scalar-relativistic r2SCAN gives an isolated pair of neutral Rb and I atoms (lowest electronic state found, relative to the separate atoms) (remark: not checked against measurements) a V(r = 1.3 Å) of 86.59 eV, a V(r = 1.4 Å) of 61.46 eV, a V(r = 1.5 Å) of 43.85 eV, a V(r = 1.6 Å) of 31.56 eV, a V(r = 1.8 Å) of 16.11 eV and a V(r = 2 Å) of 7.200 eV.

scalar-relativistic Hartree-Fock gives a pair of neutral Li and Zr atoms in vacuum (lowest electronic state found, relative to the separate atoms) (remark: not checked against measurements) a V(r = 1.4 Å) of 7.244 eV, a V(r = 1.5 Å) of 5.234 eV, a V(r = 1.6 Å) of 3.879 eV, a V(r = 1.8 Å) of 2.197 eV, a V(r = 2 Å) of 1.197 eV and a V(r = 2.2 Å) of 0.586 eV.

scalar-relativistic ωB97M-V gives a pair of neutral Si and Ti atoms in vacuum (lowest electronic state found, relative to the separate atoms) (remark: not checked against measurements) a V(r = 1 Å) of 70.64 eV, a V(r = 1.1 Å) of 43.91 eV, a V(r = 1.2 Å) of 27.50 eV, a V(r = 1.3 Å) of 17.45 eV, a V(r = 1.4 Å) of 11.00 eV and a V(r = 1.5 Å) of 6.523 eV.

scalar-relativistic r2SCAN predicts that a pair of neutral Sc and Br atoms in vacuum (lowest electronic state found, relative to the separate atoms) (remark: not checked against measurements) has a V(r = 2 Å) of -2.555 eV and a V(r = 2.2 Å) of -4.058 eV.

scalar-relativistic Hartree-Fock predicts that a pair of neutral Zn and Os atoms in vacuum (lowest electronic state found, relative to the separate atoms) (remark: not checked against measurements; lacks spin-orbit coupling, which matters here) has a V(r = 1.6 Å) of 13.95 eV, a V(r = 1.8 Å) of 6.087 eV, a V(r = 2 Å) of 2.571 eV, a V(r = 2.2 Å) of 1.086 eV and a V(r = 2.4 Å) of 0.558 eV.

scalar-relativistic Hartree-Fock predicts that a pair of neutral H and S atoms in vacuum (lowest electronic state found, relative to the separate atoms) (remark: not checked against measurements) has a V(r = 0.05 Å) of 3333.0 eV, a V(r = 0.07 Å) of 2142.7 eV, a V(r = 0.1 Å) of 1288.1 eV, a V(r = 0.125 Å) of 910.3 eV, a V(r = 0.15 Å) of 673.2 eV and a V(r = 0.2 Å) of 406.7 eV.

scalar-relativistic Hartree-Fock predicts that a pair of neutral Ne and Mn atoms in vacuum (lowest electronic state found, relative to the separate atoms) (remark: not checked against measurements) has a V(r = 0.9 Å) of 77.02 eV, a V(r = 1 Å) of 51.13 eV, a V(r = 1.1 Å) of 33.84 eV, a V(r = 1.2 Å) of 21.94 eV, a V(r = 1.3 Å) of 14.05 eV and a V(r = 1.4 Å) of 9.121 eV.

scalar-relativistic ωB97M-V gives an isolated pair of neutral Cr and W atoms (lowest electronic state found, relative to the separate atoms) (remark: not checked against measurements) a V(r = 0.7 Å) of 662.2 eV, a V(r = 0.8 Å) of 368.5 eV and a V(r = 0.9 Å) of 209.3 eV.